Computed values

formula  case  functional  remark  result
oxygen vacancy in low-density amorphous InGaZnO4 (5.24 g/cm³)  structure 3, 168 atoms per cell  r2SCAN + transition-state theory  a learned potential made the glass; not checked against measurements; corrected for the glass's own relaxation  activation energy of the defect's diffusivity (charge +2, 100 to 400 °C) 1.64 eV; log10 of the diffusivity's Arrhenius prefactor in cm²/s (charge +2, 100 to 400 °C) 0.9
V_O defect in amorphous In-Ga-Zn oxide, In/Ga/Zn = 3/1/2  structure 1, 168 atoms per cell  r2SCAN + transition-state theory  a learned potential made the glass; not checked against measurements; corrected for the glass's own relaxation  activation energy of the defect's diffusivity (charge +2, 100 to 400 °C) 1.49 eV; log10 of the diffusivity's Arrhenius prefactor in cm²/s (charge +2, 100 to 400 °C) -0.6
V_O defect in amorphous In-Ga-Zn oxide, In/Ga/Zn = 1/3/6  mean value over samples  r2SCAN + transition-state theory  a learned potential made the glass; not checked against measurements  activation energy of the defect's diffusivity (charge +2, 100 to 400 °C) 1.46 eV
interstitial H in amorphous In-Ga-Zn oxide (In:Ga:Zn = 1:1:2)  162-atom sample no. 4  HSE06 + transition-state theory with r2SCAN prefactors  a learned potential made the glass; the activation energy is too high, to judge by measurements  activation energy of the defect's diffusivity (charge +1, 100 to 400 °C) 1.50 eV; log10 of the diffusivity's Arrhenius prefactor in cm²/s (charge +1, 100 to 400 °C) -1.4
an O vacancy in amorphous In-Ga-Zn oxide (In:Ga:Zn = 1:2:1)  mean over samples  DD-PBE0 + transition-state theory with r2SCAN prefactors  a learned potential made the glass; not checked against measurements  activation energy of the defect's diffusivity (charge +2, 100 to 400 °C) 1.56 eV
interstitial H in amorphous In-Ga-Zn-O with an In:Ga:Zn atomic ratio of 2:1:2  structure 3, 161 atoms per cell  r2SCAN + transition-state theory  a learned potential made the glass; the activation energy is too high, to judge by measurements  activation energy of the defect's diffusivity (charge +1, 100 to 400 °C) 0.94 eV; log10 of the diffusivity's Arrhenius prefactor in cm²/s (charge +1, 100 to 400 °C) -2.6
interstitial H in amorphous In-Ga-Zn-O with an In:Ga:Zn atomic ratio of 2:1:1  structure 5, 171 atoms per cell  HSE06 + transition-state theory with r2SCAN prefactors  a learned potential made the glass; the activation energy is too high, to judge by measurements  activation energy of the defect's diffusivity (charge +1, 100 to 400 °C) 1.57 eV; log10 of the diffusivity's Arrhenius prefactor in cm²/s (charge +1, 100 to 400 °C) -1.2
an O vacancy in amorphous In-Ga oxide (In:Ga = 1:2)  180-atom sample no. 7  HSE06 (relaxed in HSE06) + transition-state theory with r2SCAN prefactors  a learned potential made the glass; not checked against measurements  activation energy of the defect's diffusivity (charge +2, 100 to 400 °C) 1.98 eV; log10 of the diffusivity's Arrhenius prefactor in cm²/s (charge +2, 100 to 400 °C) -0.8
a-In-Ga-O (In:Ga = 3:1) containing an H_i defect  structure 6, 180 atoms per cell  HSE06 (relaxed in HSE06) + transition-state theory with r2SCAN prefactors  a learned potential made the glass; the activation energy is too high, to judge by measurements  activation energy of the defect's diffusivity (charge +1, 100 to 400 °C) 0.92 eV; log10 of the diffusivity's Arrhenius prefactor in cm²/s (charge +1, 100 to 400 °C) -2.7
interstitial H in amorphous In-Ga-Zn oxide (In:Ga:Zn = 10:1:1)  177-atom sample no. 4  DD-PBE0 + transition-state theory with r2SCAN prefactors  a learned potential made the glass; the activation energy is too high, to judge by measurements  activation energy of the defect's diffusivity (charge +1, 100 to 400 °C) 1.43 eV; log10 of the diffusivity's Arrhenius prefactor in cm²/s (charge +1, 100 to 400 °C) -2.2
oxygen vacancy in amorphous mixed Ga–Zn oxide, metal ratio Ga:Zn = 1:5  structure 7, 150 atoms per cell  HSE06 + transition-state theory with r2SCAN prefactors  a learned potential made the glass; not checked against measurements; corrected for the glass's own relaxation  activation energy of the defect's diffusivity (charge +2, 100 to 400 °C) 1.45 eV; log10 of the diffusivity's Arrhenius prefactor in cm²/s (charge +2, 100 to 400 °C) -1.6
a-Ga-Zn-O (Ga:Zn = 1:1) containing an H_i defect  structure 1, 162 atoms per cell  r2SCAN + transition-state theory  a learned potential made the glass; the activation energy is too high, to judge by measurements  activation energy of the defect's diffusivity (charge +1, 100 to 400 °C) 1.17 eV; log10 of the diffusivity's Arrhenius prefactor in cm²/s (charge +1, 100 to 400 °C) -0.9
interstitial H in amorphous In-Ga oxide (In:Ga = 1:5)  180-atom sample no. 5  HISS + transition-state theory with r2SCAN prefactors  a learned potential made the glass; the activation energy is too high, to judge by measurements  activation energy of the defect's diffusivity (charge +1, 100 to 400 °C) 1.44 eV; log10 of the diffusivity's Arrhenius prefactor in cm²/s (charge +1, 100 to 400 °C) -0.6
interstitial H in amorphous In-Ga-Zn-O with an In:Ga:Zn atomic ratio of 1:4:1  structure 2, 174 atoms per cell  HSE06 + transition-state theory with r2SCAN prefactors  a learned potential made the glass; the activation energy is too high, to judge by measurements  activation energy of the defect's diffusivity (charge +1, 100 to 400 °C) 1.33 eV; log10 of the diffusivity's Arrhenius prefactor in cm²/s (charge +1, 100 to 400 °C) -1.8
a-In-Zn-O (In:Zn = 5:1) containing an H_i defect  structure 6, 174 atoms per cell  r2SCAN + transition-state theory  a learned potential made the glass; the activation energy is too high, to judge by measurements  activation energy of the defect's diffusivity (charge +1, 100 to 400 °C) 1.30 eV; log10 of the diffusivity's Arrhenius prefactor in cm²/s (charge +1, 100 to 400 °C) -1.0
oxygen vacancy in amorphous mixed In–Zn oxide, metal ratio In:Zn = 1:5  structure 3, 150 atoms per cell  HSE06 (relaxed in HSE06) + transition-state theory with r2SCAN prefactors  a learned potential made the glass; not checked against measurements; corrected for the glass's own relaxation; a lower path may be missing  activation energy of the defect's diffusivity (charge +2, 100 to 400 °C) 1.17 eV; log10 of the diffusivity's Arrhenius prefactor in cm²/s (charge +2, 100 to 400 °C) -1.5